revTPSS predicts that orthorhombic Ga3Fe5 (space group Cmmm) has a mass density of 8.47 g/cm³ and a N(EF) of 0.72 per eV per atom.
Meep, on r2SCAN with the gap of HSE06 predicts that triclinic Mn3Nd2Sb4S12 (space group P-1) (gap: HSE06, wavelength: 248, period: 100, width: 30, height: 200) has a WGP extinction ratio at 248 nm of 53.2 dB and a pass-axis transmittance of the wire grid at 248 nm of 30 %.
r²SCAN gives tetragonal PbCa2Ge2 (211) (space group P4/mbm) an E_vac − EF of 3.67 eV.
Meep, on r2SCAN predicts that L21 InMnPd2 has a WGP extinction ratio at 248 nm of 23.3 dB and a pass-axis transmittance of the wire grid at 248 nm of 44 %.
r2SCAN+U gives triclinic Fe9O10 (space group P-1) a rigidity modulus of 65 GPa and a Young's modulus of 172 GPa.
r²SCAN gives orthorhombic Ni7Ca2P4 (001) (space group Pmn2_1) (no spin) a surface formation energy of 1.33 J m⁻².
GGA-PBEsol gives cubic AsTe (space group Fm-3m) a 300 K nanowire resistivity for a square cross section 8 nm on a side of 13.5 μΩ·cm.
r²SCAN gives MnIrBr6 (space group R-3) a mass density of 5.87 g/cm³, an energy relative to competing phases of 106 meV per atom, an E_coh of 2.87 eV atom⁻¹ and a N(EF) of 0.56 per eV per atom.
r²SCAN predicts that tetragonal Co2GdGe2 (105) (space group I4/mmm) has a surface formation energy of 1.41 J m⁻².
r²SCAN predicts that tetragonal Zr4BN (space group I-4m2) has an E_form of -0.84 eV atom⁻¹.
r²SCAN gives orthorhombic In2MgLi6 (space group Pnnm) an E_form of -0.26 eV atom⁻¹.
r²SCAN gives tetragonal AlTc2 (space group I4/mmm) a ρph(300 K) along the best-conducting direction (r2SCAN, SOC-corrected where applicable) of 12.28 μΩ·cm.
phonons at Γ and the response to a field (r2SCAN+rVV10) gives orthorhombic CuNaSe2 (space group Pnnm) a static permittivity entered in the AMSET transport calculation of 13.8 and an effective polar optical phonon energy of 25 meV.
r²SCAN gives inverse perovskite InTi3C a mass density of 5.93 g/cm³, an energy relative to competing phases of -10 meV per atom, an E_coh of 5.46 eV atom⁻¹ and a N(EF) of 0.63 per eV per atom.
r²SCAN predicts that tetragonal FeSb2O6 (211) (space group P4_2/mnm) has a surface formation energy of 1.02 J m⁻².
r²SCAN gives BaPdSi (space group P213) a cell volume per atom of 25.1 Å³/atom.
r²SCAN gives orthorhombic InCdPS (010) (space group Pmn2_1) an ionization energy of 5.46 eV.
r²SCAN gives Sc3MgO (space group Pm-3m) a cell volume per atom of 18.0 Å³/atom.
linear response in r2SCAN gives tetragonal AlZn2Nb (space group P4/mmm) an EPC constant λ of 0.14.
r²SCAN gives orthorhombic Ni3Co2Th (201) (space group Cmmm) a surface formation energy of 2.03 J m⁻².
r2SCAN with the gap of HSE06, with independent particles gives beta-BiFeO3 (space group Pnma) an extinction coefficient κ of the film at a wavelength of 365 nm of 0.60 and a thin-film refractive index (n) at λ = 365 nm of 3.38.
r²SCAN gives the (101) surface of Ag2NiF6 (space group P42/mnm) an E_vac − EF of 6.66 eV.
r2SCAN+rVV10 predicts that rhombohedral GaSiTe (0001) (space group R-3m) has an ionization energy of 5.30 eV.
r2SCAN, for the best-conducting or the mean polarisation predicts that rhombohedral Pd2Rh7La3 (space group R-3m) has a lowest plasmon energy for the electric field along the most conductive direction or averaged over directions of 10.26 eV.
r²SCAN predicts that orthorhombic NiMoB2 (101) (space group Pnma) (no spin) has an E_vac − EF of 4.58 eV.
r2SCAN+rVV10 gives Cs4MgCl6 (space group R-3c) an E_form of -2.33 eV atom⁻¹.
r2SCAN+rVV10 predicts that zinc-blende MgS has a hydrostatic piezoelectric coefficient dh of 0.0 pC/N, a highest piezoelectric charge constant in shear of 10.4 pC/N and a maximum thickness-shear electromechanical coupling coefficient k² of 5.8 %.
G₀W₀@r2SCAN (with r2SCAN's spin-orbit coupling added) predicts that BaBi2Ta2O9 (space group I4/mmm) has a calculated minimum direct band gap (G0W0+SOC) of 3.35 eV and a calculated offset of the smallest direct gap above the band gap in G0W0 with SOC of 0.30 eV.
r²SCAN predicts that the (011) surface of InGaO2 (space group Ima2) has a surface formation energy of 0.62 J m⁻².
r2SCAN+U gives Ca3Mn2O7 (space group Cmc21) a maximum on-site magnetic moment of 2.52 Bohr magnetons, a magnetic polarization J of 0.00 T and an E(lowest non-FM order) − E(FM) of -25 meV per magnetic atom.
r²SCAN predicts that wurtz-stannite SnCdLi2S4 has a hydrostatic piezoelectric coefficient dh of 0.7 pC/N, a minimum principal strain per unit electric field along the polar axis of -6.3 pC/N, a highest piezoelectric charge constant in shear of 13.1 pC/N and a maximum thickness-shear electromechanical coupling coefficient k² of 4.6 %.
r²SCAN gives orthorhombic OsTi5 (100) (space group Cmmm) a surface formation energy of 2.20 J m⁻².